Computed values

Formula, Symmetry, experimental value, Theory, Modulus of rigidity [GPa], Tensile modulus [GPa], Poisson's ratio, ρ_calc [g/cm^3], K [GPa], Universal elastic anisotropy index
Y5CS4, "I4/mmm, No. 139", -, r²SCAN, 62.7, 155, 0.24, 4.76, 97.6, 0.70
YNiP, "P63/mmc, No. 194", -, r²SCAN, 67.3, 173, 0.28, 5.87, 128, 0.23
ordered Ba0.5Ca0.5GaSi, "P63/mmc, No. 194", -, r²SCAN, 43.4, 104, 0.20, 4.31, 55.0, 0.27
Ag3F5, "C2/m, No. 12", -, r²SCAN, 12.4, 34.9, 0.41, 5.83, 61.0, 1.6
TaNb6Ge, "R-3m, No. 166", -, r²SCAN, 45.1, 125, 0.38, 9.56, 179, 0.96
Y2MnS4, "Cmc21, No. 36", density 3.94 g/cm³ (MnY2S4 type), r²SCAN, 35.5, 92.0, 0.30, 3.97, 75.4, 0.39
TiTaIr2, P4/mmm, -, r²SCAN, 111, 294, 0.32, 16.6, 273, 0.36
MgP2O6, C2/c, MgP2O6 (amorphous): density 2.43 g/cm³ (melt-quenched glass), r²SCAN, 57.7, 142, 0.23, 2.98, 85.6, 0.46
PtCu4Au5, P4/mmm, -, r²SCAN, 31.7, 89.4, 0.41, 16, 168, 4.8
Mg6Sb5, "R-3c, No. 167", -, r2SCAN+rVV10, 5.5, 16.0, 0.44, 4.05, 44.2, 24
La3Mg5Ag2, "P4/mbm, No. 127", -, r²SCAN, 20.7, 53.8, 0.30, 4.69, 44.6, 1.3
Na3Sc2(PO4)3, Cc, Na3Sc2(PO4)3 (monoclinic): density 2.81 g/cm³, r²SCAN, 47.2, 120, 0.27, 2.82, 85.7, 0.58
FeRhSi, "P4/nmm, No. 129", -, r²SCAN, 73.8, 198, 0.34, 8.17, 212, 3.9
Ta2NiB2, "Immm, No. 71", -, r²SCAN, 203, 493, 0.22, 13.4, 289, 0.09
Cu2HgGeSe3S, "Cm, No. 8", -, r²SCAN, 25.4, 67.5, 0.33, 6.22, 66.1, 0.92
Na2CuFeF7, "Cc, No. 9", -, r2SCAN+U, 26.9, 70.0, 0.30, 3.60, 55.7, 0.33
Cs2LiNbS4, "P-1, No. 2", -, r2SCAN+rVV10, 9.3, 24.1, 0.30, 3.37, 19.7, 2.0
CoRu2Al3, "P4/mmm, No. 123", -, r²SCAN, 117, 293, 0.25, 7.44, 198, 0.21
ScCl3, R-3, "density 2.39 g/cm³ (rhombohedral, 298 K, X-ray density)", r2SCAN+rVV10, 9.7, 24.6, 0.26, 2.46, 15.6, 1.7
KSi, "P-43n, No. 218", -, r²SCAN, 9.7, 24.5, 0.27, 1.78, 17.8, 0.13
CrHPO3·2H2O, "P212121, No. 19", -, r2SCAN+U, 17.2, 46.1, 0.34, 2.40, 46.9, 0.84
La2Ir4InSi3, "P-4m2, No. 115", -, r²SCAN, 53.9, 146, 0.35, 11.2, 165, 0.28
Tl2Zn(H2P2O7)2·2H2O, "P-1, No. 2", -, r²SCAN, 11.3, 29.3, 0.29, 3.87, 22.4, 2.3
La4SiAsTe2, "P2/m, No. 10", -, r2SCAN+rVV10, 35.8, 90.0, 0.26, 5.94, 62.2, 1.4